Calculated properties

Sc substituting for Al at the Σ3 (112)[1-10] symmetric tilt grain boundary in L12 Al3Sc, one antisite atom per 1.64 nm²; RPBE (remark: not checked against measurements); segregation energy from a substitutional site in bulk Al3Sc (negative if bound) (most stable site) -1.57 eV
Cl_Sc substitutional defect at the coincidence-site interface of Al₃Sc(111) and TiN(111), the latter Ti-terminated, one impurity atom per 0.87 nm², near-coincidence match of 1:4 surface cells, in-plane rotation 0°, misfit accommodated by straining TiN -3.4% and -3.4%; RPBE (remark: not checked against measurements; an idealized interface, with no sites tried inside the TiN); segregation energy from a substitutional site in bulk Al3Sc (negative if bound) (most stable site) -1.63 eV